First-principles data

compound & case & functional & remark & vibrational frequency in the harmonic approximation [1/cm] & harmonic wavenumber with deuterium substituted for hydrogen [1/cm] \\
\hline
amorphous SiO₂ slab bearing 4.1 OH per square nanometer of surface & band of the Si-O stretch of O bonded to Ru and Si (mixed with the Si-O stretch of OH bonded to Si; one mode per cell) at the reacting site before the step O-H* + O-Ru(EtCp)* → (O)2Ru* + EtCpH (earlier: Ru(EtCp)(dmpd) binds at O-H and loses dmpd as Hdmpd; dmpd = 2,4-dimethylpentadienyl), supercell cross-section 1.5 nm² & r2SCAN+rVV10 & such values missed their lab check in r2SCAN+rVV10; one small patch, and a learned potential made the glass & 1007 & 1013 \\